[PET-OMAD-S+D3(BJ) (machine-learned potential)] trigonal Ga₆PAs₅ (P3m1), +1.2% (10-10) biaxial strain: atomic volume = 21.9 Å³ per atom
[PBE] CsCl-type CoTi: magnetization M = 0.44 μB/atom
[r²SCAN+D3(BJ)] Pt5SSe6Te3 (P3m1), -0.5% biaxial strain in the (0001) plane (remark: doubtful): unit-cell parameter c = 26.46 Å
[r2SCAN] orthorhombic C (Cmcm): ε_s = 5.5; vs expt.: C (diamond, Fd-3m): static permittivity = 5.68 (at 1 GHz)
[Stillinger-Weber (force field)] orthorhombic CdZnSSe (Pmm2), uniaxial [001] strain of +1.6% (remark: without LO-TO splitting): highest Γ-point phonon frequency = 429 cm^-1
[PBEsol] monoclinic TlCu₇O₄ (C2/m): average distance from the Tl site to its 2 nearest neighbors = 2.668 Å
[r2SCAN] monoclinic In₂GaAlAs₄ (Cm): calculated VBM–CBM gap = 0.70 eV
[PBEsol] trigonal V₃W₄N₇ (P3m1), uniaxial [0001] strain of -1.6%: atomic volume = 9.3 Å³ per atom